Simulation summary

zinc-blende gallium arsenide, point defect Sr<sub>Ga</sub>, net charge -1, off-centre Sr in the optimised geometry
functional: PBEsol (partly with r2SCAN force constants) + T-matrix
remark: not checked against measurements; the defect's scattering is probably a little low; a charged defect's resonance can depend on the cell's size; from a small supercell, whose images affect the defect strongly; rough, as an atom is too loosely held to be harmonic
lowest resonant phonon-scattering frequency (sharp or broad, from the scattering phase shifts): 0.90 THz

the reaction Ir(CH2CHCH2)3* → Ir(CH2CHCH2)2(CH2CCH2)* + H* on Ir(111) precovered with 5.6 CO per nm², 1.61 nm² cell
functional: r2SCAN+rVV10//rev-vdW-DF2
remark: the same calculation in rev-vdW-DF2 missed its lab check on clean surfaces' barriers; the barrier may be too low, as DFT didn't follow the whole path; it binds differently on the clean surface
energy of the transition state less that on the clean surface, both relative to the gas: 0.34 eV

nickel disilicide [Fm-3m, no. 225], point defect Sn<sub>Ni</sub>, element-rich limits at μ<sub>i</sub> = μ<sub>i</sub>(pure element) or where a vacancy formation energy reaches zero, other compounds neglected
functional: PBEsol on r2SCAN geometries
remark: not checked against measurements
solution energy (Ni-rich, Sn from bulk Sn): 5.32 eV
solution energy (Si-rich, Sn from bulk Sn): 3.96 eV

F_Cu substitutional defect at the Σ5(310)[001] STGB in fcc Cu, 0 K tensile test normal to the grain boundary with no lateral cell relaxation, one F atom for every 0.20 nm² of boundary, 40-site bicrystal model measuring 3.6 Å in its narrowest direction with a boundary every 12 Å, original gauge length for strain taken as the clean bicrystal's length
functional: r²SCAN
remark: not fully relaxed
radius of the largest void, to the nearest nucleus (at 21% strain): 2.9 Å
largest lateral slip between neighbouring atoms (at 21% strain): 2.7 Å

HfZrO4 [Pc], Y on Hf's site next to interstitial H, polar orthorhombic phase, Hf and Zr in alternate (001) planes, charge -1, spin 1/2, about C1 symmetry, nucleus: Zr with 7 O at 2.10 to 2.30 Å and 1 H at 2.57 Å, with the most spin
functional: r2SCAN on HSE06 geometries
remark: not checked against measurements; this charge is never the stable one
quadrupole coupling eQVzz/h of ⁹¹Zr: 30.3 MHz

Ge(111), with one H on each top Ge atom, etch step (*Ge)2Ge(OH)2 + H2O(g) + H2O(g) → (*Ge)Ge(OH)3 + *GeH + H2O(g) (H2O breaking the Ge-Ge back bond, with a second H2O as the proton's relay; once the site has reacted with 1 H2O), 1.25 nm² cell
functional: HSE06-D3(BJ)//r2SCAN+rVV10
remark: its k-points omit Γ, so the gap may be too wide
lowest unoccupied level of the slab (after the step, with any gaseous product gone, relative to vacuum): -3.12 eV

reaction Ni(tmeda)Cl2* → Ni(tmeda)Cl* + Cl* on Ni/Si-terminated NiSi(010) (axes b < a < c), tmeda: tetramethylethylenediamine
functional: harmonic transition-state theory on rev-vdW-DF2
remark: this method missed its lab check on barriers; the barrier may be too low, as DFT didn't follow the whole path; it probably has a faster way to split
log10 of the forward rate constant in s⁻¹ (200 °C): 10.9
log10 of the forward rate constant in s⁻¹ (300 °C): 11.2
log10 of the forward rate constant in s⁻¹ (400 °C): 11.4
log10 of the backward rate constant in s⁻¹ (300 °C, per site at unit coverages): 4.4
log10 of the reaction probability per collision from the gas (300 °C): 0.0

oxidation of SiH<sub>2</sub>(SiH<sub>3</sub>)-H at its Si-H bond by H<sub>2</sub>O<sub>2</sub> with added NH<sub>3</sub> in aqueous solution (cluster model of Si), stepwise oxidation mechanism, with 3 additional explicit waters, etchant as a preformed complex at 1 M
functional: ωB97M-V/C-PCM//B3LYP-D4
remark: this method missed its lab check; the change with temperature is unreliable
log10 of the Eyring rate per bond in s⁻¹ (80 °C, 1 mol/L of preassociated etchant): -5.6

MoH2Cp2 adsorbed on Mo(321) precovered with 10.8 H per nm², 1.67 nm² cell
functional: r2SCAN+rVV10//rev-vdW-DF2
remark: the same calculation in rev-vdW-DF2 missed its lab check on clean surfaces; an adsorbate's ring lies on the surface, and has nearly left its metal; it may split as it lands
change in adsorption energy from the clean surface (positive if weaker): 1.54 eV

hydroxylated monoclinic ZrO2(-111), with 4.5 bridging OH per nm², surface Zr atom (bonded to 8 O; 1.9 Å below the adsorbate-free surface's top heavy atom) beside intact adsorbed Si(nPr)(OMe)3, coverage 0.75 per nm²
functional: r2SCAN on r2SCAN+rVV10 geometries
remark: a bond of the surface opens
Bader charge of Zr (ground state): 2.67 e
Bader charge of Zr (with the core hole, counting its charge): 2.71 e

surface reaction Ti(CH<sub>3</sub>)Cl_ads → Ti(CH<sub>3</sub>)_ads + Cl_ads on Ti<sub>5</sub>Si<sub>3</sub>(0001), Si/Ti termination
functional: r2SCAN+rVV10//rev-vdW-DF2
remark: the same calculation in rev-vdW-DF2 missed its lab check; run without spin, with rev-vdW-DF2's change with spin added; the program warned about an electronic state
activation barrier from the adsorbed reactant: 0.46 eV

(101) face of α-cristobalite (SiO<sub>2</sub>) bearing 4.9 single silanols (≡Si–OH) per square nanometre, reaction O-SiH2(NMe2)* + NH3 → O-SiH2(NH2)* + HNMe2 (co-reactant's ligand exchange; following O-H* + SiH2(NMe2)2 → O-SiH2(NMe2)* + HNMe2; the grafted Si is bonded to one O of the surface), 1.63 nm² supercell
functional: RPBE//r2SCAN+rVV10
remark: r2SCAN+rVV10 missed its lab check on barriers; a higher saddle may lie on the way
activation barrier (from the adsorbed state): 1.00 eV
transition-state energy (relative to the separated reactants): 0.65 eV
reverse barrier (from the adsorbed products): 0.95 eV
overall barrier (largest rise from any state to a later one, desorption included): 1.00 eV